CePdGa6 (P4/mmm), neutral Ce-on-Ga antisite (next to 5 Ga), 32-atom cell by PBEsol => largest spin moment on one atom 0.565 μB
rock-salt SnTe (Fm-3m), Ru dopant on a Sn site (RuSn), substituted fraction x = 1/16 by SevenNet-l3i5 (machine-learned potential) => substitution energy 1.51 eV
sodium manganese chloride NaMnCl3 (R-3), (10-11)-oriented surface, film thickness 21.6 Å by HSE06 => calculated band gap 4.89 eV
Y2Au2Zn2Hg intermetallic (C2/m) by HSE06 => volume 20.8 Å³ per atom
magnesium cadmium zinc oxide Mg3CdZn2O6 (Pmm2), Cu dopant on a Zn site (CuZn) (site 1 of 2), substituted fraction x = 1/8 by r2SCAN => net spin moment of the cell 1 μB, largest spin moment on one atom 0.673 μB
AuSnBi intermetallic (P3m1) by PBEsol => lattice constant a 4.222 Å, lattice constant c 5.046 Å, density 11.19 g/cm³, mean distance to the nearest neighbour 2.794 Å, shortest distance between two atoms 2.757 Å
Ta3W4Cr intermetallic (P4/mmm) by LDA => density of states within about 0.2 eV of the Fermi level 0.484 states/eV per atom
osmium aluminum boride OsAl2B2 (P4/mbm) by HSE12+SOC => calculated band gap 0.00 eV